r2SCAN predicts that Al as a dilute alloying solute in eta-W3Fe3N (remark: it replaces Fe) has a solution enthalpy at the solid solubility limit of 1.18 eV and a solute misfit volume of 1.8 Å³ per solute atom. r2SCAN gives a dilute As solute in Ti4GeSi7 in I212121 (remark: it replaces Ge) a solution enthalpy at the solid solubility limit of 0.19 eV and a solute misfit volume of -0.5 Å³ per solute atom. r2SCAN gives Ru as a dilute alloying solute in epsilon-tantalum mononitride in P-62m (remark: it replaces Ta) a solution enthalpy at the solid solubility limit of 2.20 eV and a solute misfit volume of -1.2 Å³ per solute atom. r2SCAN gives Ru as a dilute alloying solute in LaRhSn2 in Cmcm (remark: it replaces Rh) a solution enthalpy at the solid solubility limit of 0.17 eV and a solute misfit volume of 0.4 Å³ per solute atom. r2SCAN gives a dilute Ag solute in tetragonal Mo5Si3 in I4/mcm (remark: it replaces Mo) a solution enthalpy at the solid solubility limit of 1.92 eV and a solute misfit volume of 2.7 Å³ per solute atom. r2SCAN predicts that Ga as a dilute alloying solute in C40 niobium disilicide (remark: it replaces Si) has a solution enthalpy at the solid solubility limit of 0.20 eV and a solute misfit volume of 2.8 Å³ per solute atom. r2SCAN predicts that Zr as a dilute alloying solute in Heusler Co2MnSi (remark: it replaces Mn) has a solution enthalpy at the solid solubility limit of 1.04 eV, a solute misfit volume of 9.9 Å³ per solute atom and an impurity magnetic moment of -0.2 Bohr magnetons. r2SCAN predicts that Al as a dilute alloying solute in Ti8ON7 in Fm-3m (remark: it replaces Ti) has a solution enthalpy at the solid solubility limit of 1.90 eV and a solute misfit volume of -2.3 Å³ per solute atom. r2SCAN predicts that a dilute F substitutional on C (F_C) in ε-tungsten semicarbide has a solution enthalpy at the solid solubility limit of 2.90 eV and a solute misfit volume of 4.3 Å³ per solute atom. r2SCAN predicts that Ca as a dilute alloying solute in inverse perovskite Ti3InN (remark: it replaces Ti) has a solution enthalpy at the solid solubility limit of 1.76 eV and a solute misfit volume of 9.9 Å³ per solute atom. r2SCAN gives As as a dilute alloying solute in beta-dimolybdenum nitride (remark: it replaces Mo) a solution enthalpy at the solid solubility limit of 2.39 eV and a solute misfit volume of 6.6 Å³ per solute atom. r2SCAN gives Ca as a dilute alloying solute in ZrCuSiP in P4/nmm (remark: it replaces Zr) a solution enthalpy at the solid solubility limit of 1.35 eV and a solute misfit volume of 7.0 Å³ per solute atom.